Computed values

Compound; Symmetry; Functional; Result
trigonal MgGeB2O6; P312; r2SCAN; magnetization M 0.00 Bohr magnetons per atom
orthorhombic OsNi2Ta; Pmmn; r2SCAN; "modulus of rigidity 100 GPa; elastic modulus 267 GPa"
Li2PtBi; F-43m; r2SCAN; V/N 17.3 A^3/atom
Cs2Al2O(AsO4)2; P-1; HSE06; "computed minimum vertical gap between the valence and conduction bands 5.97 eV; theoretical density 3.72 g cm⁻³; formation energy with respect to competing phases -44 meV per atom"
NiFe2OsO6; R3; r2SCAN; magnetization M 0.00 Bohr magnetons per atom
Mg4ZnO5; C2/m; r²SCANh; V/N 9.3 A^3/atom
monoclinic CaLi2H4; Cm; r2SCAN; theoretical density 1.31 g cm⁻³
monoclinic AgLi2F4; P2_1/c; PBEsol; "bandwidth of the frontier d states 1.72 eV; largest hopping integral in the frontier d bands 0.220 eV; effective lattice dimensionality set by the strong intersite hopping amplitudes 2; spread of the on-site energies of the frontier d orbitals 0.00 eV"